Mg3Hf2 (R-3m) | r²SCAN | electronic DOS in a window of about ±0.4 eV centered on the Fermi energy 0.582 states/eV per atom
FePd4Co4 (C2/m) | HISS | electronic DOS in a window of about ±0.4 eV centered on the Fermi energy 0.282 states/eV per atom | spin polarization ratio near the Fermi energy -37.76 % | highest spin magnetic moment among all atomic sites 3.502 Bohr magnetons
TaNb2WCo8 (P3m1), neutral cobalt vacancy (site 2 of 4), simulation box of 36 atoms | GGA-PBEsol | electronic DOS in a window of about ±0.4 eV centered on the Fermi energy 1.473 states/eV per atom | spin polarization ratio near the Fermi energy -6.50 % | total magnetization of the cell 6.091 Bohr magnetons | highest spin magnetic moment among all atomic sites 0.721 Bohr magnetons
MnP-type PtSi, lead-for-silicon substitution, 6.25% Pb-doped | GAM | electronic DOS in a window of about ±0.4 eV centered on the Fermi energy 0.264 states/eV per atom
Mn2Co4PbSb (P4/mmm) | GGA-PBEsol | electronic DOS in a window of about ±0.4 eV centered on the Fermi energy 0.477 states/eV per atom | spin polarization ratio near the Fermi energy 13.52 % | highest spin magnetic moment among all atomic sites 3.382 Bohr magnetons | alloy formation enthalpy from the Fm-3m parent compounds MnCo2Pb and MnCo2Sb -16.64 meV per atom
HfTaSSe3 (P3m1) | LDA | electronic DOS in a window of about ±0.4 eV centered on the Fermi energy 0.383 states/eV per atom
Nb6Mo5Mn (Immm), neutral H interstitial, 24-atom cell | r²SCAN | electronic DOS in a window of about ±0.4 eV centered on the Fermi energy 0.608 states/eV per atom
cubic FeZrF6, neutral iron vacancy, simulation box of 32 atoms | GGA-PBEsol | electronic DOS in a window of about ±0.4 eV centered on the Fermi energy 0.320 states/eV per atom | spin polarization ratio near the Fermi energy -100 % | total magnetization of the cell 14 Bohr magnetons | highest spin magnetic moment among all atomic sites 3.913 Bohr magnetons
Hf3ZrTiN5 (R3m), carbon-for-nitrogen substitution (site 2 of 5), 1 out of 20 | r2SCAN+SOC | electronic DOS in a window of about ±0.4 eV centered on the Fermi energy 0.318 states/eV per atom
NbV2 (Fd-3m), titanium-for-niobium substitution, 1 out of 8 | optB88-vdW | electronic DOS in a window of about ±0.4 eV centered on the Fermi energy 1.341 states/eV per atom
Sc5PdGa4 (P4/mmm), neutral scandium-on-palladium antisite, simulation box of 40 atoms | GGA-PBEsol | electronic DOS in a window of about ±0.4 eV centered on the Fermi energy 0.674 states/eV per atom
La4SbN2 (Cmcm) | r²SCAN | electronic DOS in a window of about ±0.4 eV centered on the Fermi energy 0.586 states/eV per atom | shear modulus (VRH average) 35.45 GPa | Hill-averaged Young's modulus 91.92 GPa | VRH Poisson's ratio 0.296
PdAg2GaF6 (P-1), neutral palladium-on-silver antisite, simulation box of 30 atoms | HSE06 (remark: doubtful: the average over energy may be far from the value at the Fermi level itself, and can even change the other way) | electronic DOS in a window of about ±0.4 eV centered on the Fermi energy 0.187 states/eV per atom
Rb2AcOsO6 (Fm-3m), strontium-for-rubidium substitution, 1 out of 8 | GGA-PBEsol | electronic DOS in a window of about ±0.4 eV centered on the Fermi energy 0.512 states/eV per atom
WAl5 (P-1) | HSE06 | electronic DOS in a window of about ±0.4 eV centered on the Fermi energy 0.219 states/eV per atom
YPt6Ga (P4/mmm), copper-for-platinum substitution (next to 2 Ga, 8 Pt and 2 Y), 1 out of 24 | r2SCAN+SOC | electronic DOS in a window of about ±0.4 eV centered on the Fermi energy 0.537 states/eV per atom
YScAgCu (P4mm) | r²SCAN | electronic DOS in a window of about ±0.4 eV centered on the Fermi energy 0.723 states/eV per atom
Hf4AlC3 (P63/mmc), nitrogen-for-carbon substitution (site 1 of 2), 4.17% N-doped | r²SCAN | electronic DOS in a window of about ±0.4 eV centered on the Fermi energy 0.212 states/eV per atom
Ba2Pt3AuGa4 (P-4m2), aluminum-for-platinum substitution (4-fold site), 1 out of 12 | GGA-PBEsol | electronic DOS in a window of about ±0.4 eV centered on the Fermi energy 0.553 states/eV per atom
BaSr (P63/mmc), neutral Ba vacancy, 36-atom cell | LDA | electronic DOS in a window of about ±0.4 eV centered on the Fermi energy 1.586 states/eV per atom
BaYCu2Ge2 (P-3m1) | HSE06 | electronic DOS in a window of about ±0.4 eV centered on the Fermi energy 0.332 states/eV per atom
Mg4In3 (P63/m) | rev-vdW-DF2 | electronic DOS in a window of about ±0.4 eV centered on the Fermi energy 0.407 states/eV per atom
ZrNb2P (Cmcm), tantalum-for-niobium substitution, 1 out of 12 | r2SCAN+SOC | electronic DOS in a window of about ±0.4 eV centered on the Fermi energy 0.469 states/eV per atom
PdTe2 (P-3m1), Ga substituting for Pd, 1 in 9 | GGA-PBEsol | electronic DOS in a window of about ±0.4 eV centered on the Fermi energy 0.456 states/eV per atom
Ti (P6/mmm), Si substituting for Ti (11-fold site), 1 in 36 | r2SCAN+SOC | electronic DOS in a window of about ±0.4 eV centered on the Fermi energy 1.028 states/eV per atom
Ti4NiGe3 (I4/mcm) | HISS | electronic DOS in a window of about ±0.4 eV centered on the Fermi energy 0.374 states/eV per atom | spin polarization ratio near the Fermi energy 1.36 % | highest spin magnetic moment among all atomic sites 0.835 Bohr magnetons
La4SbP2Se (P2/m), As substituting for P (site 1 of 2), 1 in 8 | MS-PBEl | electronic DOS in a window of about ±0.4 eV centered on the Fermi energy 0.304 states/eV per atom
Ti5ZnGa2 (C2/m), mercury-for-zinc substitution, 1 out of 4 | GGA-PBEsol | electronic DOS in a window of about ±0.4 eV centered on the Fermi energy 0.968 states/eV per atom
TaNb5V2C4 (Pm), neutral tantalum-on-niobium antisite (site 1 of 5), simulation box of 24 atoms | HSE03 | electronic DOS in a window of about ±0.4 eV centered on the Fermi energy 0.325 states/eV per atom
RuPtNi2Al2 (P4mm), neutral ruthenium vacancy, simulation box of 24 atoms | AM05 | electronic DOS in a window of about ±0.4 eV centered on the Fermi energy 0.790 states/eV per atom
Ba2AuCu3As4 (C222), tin-for-arsenic substitution (site 1 of 3), 1 out of 12 | HSE06 | electronic DOS in a window of about ±0.4 eV centered on the Fermi energy 0.290 states/eV per atom
Ta2Mo3 (I4/mmm), Re substituting for Mo (14-fold site), 1 in 15 | AM05 | electronic DOS in a window of about ±0.4 eV centered on the Fermi energy 0.511 states/eV per atom